| Formula | Space group | Theory | Result |
|---|---|---|---|
| Tl2Ag2GeTe4 | Fmm2 | G₀W₀@r2SCAN (with r2SCAN's spin-orbit coupling added) | calculated minimum direct band gap (G0W0+SOC) 0.81 eV; calculated minimum direct gap minus fundamental gap from G0W0 with spin-orbit coupling 0.20 eV |
| Zr<sub>3</sub>Te<sub>4</sub>S<sub>2</sub> | P3m1, No. 156 | HSE06+D3 | volume per atom 25.9 Å^3/atom |
| LiB<sub>6</sub> (111) surface | Pm-3m, No. 221 | r²SCAN | specific surface energy 1.62 J/m² |
| Ru<sub>2</sub>Mn<sub>2</sub>Cu<sub>3</sub>CaO<sub>12</sub> (110) surface | Pn-3, No. 201 | r²SCAN | specific surface energy 1.41 J/m² |
| Ba<sub>3</sub>AsP<sub>2</sub> | P-62m, No. 189 | DD-r2SCANH with spin-orbit coupling | energy by which the lowest direct gap exceeds the band gap with the DD-r2SCANH functional 0.03 eV |
| In<sub>2</sub>TaTi<sub>3</sub> (001) surface | P4/mmm, No. 123 | the study of adsorption in HSE06 (starting from r2SCAN's structures) | adsorption energy E<sub>ads</sub> of OH calculated with the HSE06 hybrid functional -1.73 eV; Cl adsorption energy (HSE06) -2.70 eV; difference in adsorption energy (Cl minus OH) at the HSE06 level -0.972 eV |
| Ni<sub>2</sub>LaSbO<sub>6</sub> | P-1, No. 2 | r2SCAN+U+rVV10 | shear modulus of elasticity 70 GPa; Young modulus 178 GPa |
| Sn<sub>4</sub>In<sub>7</sub>Sr<sub>3</sub> | Immm, No. 71 | r2SCAN+rVV10 | volume per atom 28.9 Å^3/atom |